compound	case	theory	remark	result
amorphous ternary oxide containing gallium and zinc in a mole ratio of 1 to 2	O atom (neighbours Ga at 1.85 Å (which has 4 O), Zn at 1.97 Å (3 O), Zn at 2.06 Å (3 O), Zn at 2.09 Å (5 O); 2.75 Å from the defect) at an O vacancy (charge 0; the missing O was bonded to 1 Ga and 2 Zn; nearest metals Ga at 1.5 Å, Zn at 1.6 Å, Zn at 2.0 Å, Ga at 3.1 Å and Zn at 3.6 Å), smeared by 1 eV, energy axis anchored to the peak position measured for ZnO	LAK with a full core hole on r2SCAN geometries	not checked against measurements; a learned potential made the glass	O K-edge absorption intensity at the top of peak 1 of 2 (as a cross section) 0.92 Mb; O K-edge XAS peak cross-section (peak 2 of 2) 0.55 Mb
amorphous In-Zn oxide (In:Zn = 5:1)	O atom (bonded to 1 In and 3 Zn; 3.05 Å from the defect) at interstitial H (charge +1; as a hydroxyl; nearest metals Zn at 2.4 Å, In at 2.6 Å, In at 2.7 Å, In at 2.8 Å and Zn at 2.8 Å)	LAK on r2SCAN geometries	such values missed their lab check; a learned potential made the glass	NQCC C_Q for ¹⁷O -0.75 MHz
single Cd atom on free-standing ML 1H-MoTe2 with one empty Te column	-	HSE06+rVV10 on r2SCAN+rVV10 geometries	the same calculation in r2SCAN+rVV10 missed its lab check; may not be converged	E_TS (through-sheet penetration, free atom = 0) -0.39 eV; ΔE_TS for passing through the sheet (ref. adatom on pristine sheet) -0.11 eV
gaseous MnCp(CO)(OH2)	name: aqua(carbonyl)(cyclopentadienyl)manganese	ωB97M-V without VV10//ωB97X-D3(BJ)	not checked against measurements; a ground state's spin is unsure	mean static electronic polarisability 17.4 Å3
the reaction Ir(MeCp)(cod)* → Ir(cod)* + (MeCp)* on Ir(111) precovered with 5.6 NH per nm²	1.61 nm² cell, cod: 1,5-cyclooctadiene	optB88-vdW//rev-vdW-DF2	the same calculation in rev-vdW-DF2 missed its lab check on clean surfaces' barriers; the layer has a lower arrangement that the search missed; the search may have missed a lower arrangement of the layer; DFT didn't follow the whole path; it binds differently on the clean surface; the clean surface's value is doubtful	change in apparent activation energy relative to the clean surface, both measured from the gas phase 1.11 eV
the aqueous cleavage of the Al-N bond of Al(OH)2(H2O)-NHAl(OH)2(H2O) (a cluster model of AlN) by HF2⁻ with NH4⁺	3 further explicit waters, etchant at 1 mol/L, its parts already together, a path on which the metal first binds the new group	ωB97M-V/SMD//B3LYP-D4	this method missed its lab check; includes the metal's uptake of water; the metal may hold too few waters; forms with a further bridge, which can be much lower, were left out	ΔG of the product complex vs. separated reactants (25 °C) -121.2 kJ/mol
CH3 on Al-terminated Al3Ta(110) with a preadsorbed CH3O density of 8.6 × 10¹⁴ cm⁻²	surface cell area 1.4 nm²	r2SCAN+rVV10//rev-vdW-DF2	the same calculation in rev-vdW-DF2 missed its lab check on clean surfaces; the surface itself rearranges; the layer rearranges into a higher form than its reference, and a lower one may exist; the layer has a lower arrangement that the search missed	adsorbate binding energy (negative = attractive) -1.41 eV; change in E_ads with respect to the pristine surface (positive = less strongly bound) 0.53 eV
amorphous ternary oxide containing indium and gallium in a mole ratio of 1 to 1	O atom (bonded to 3 In; 3.23 Å from the defect) at an O vacancy holding one H (charge -1; as H on metal; the missing O was bonded to 3 In and 1 Ga; nearest metals Ga at 1.9 Å, In at 2.4 Å, In at 2.6 Å, In at 2.7 Å and In at 3.1 Å)	r2SCAN meta-GGA	such values missed their lab check; a learned potential made the glass; it may ionize in a larger cell; metals trap two of the electrons, and in HSE06 such forms are almost never as stable as charge +1; includes a lasting rearrangement of the glass	NQCC C_Q for ¹⁷O 4.75 MHz; electric field gradient asymmetry parameter 0.81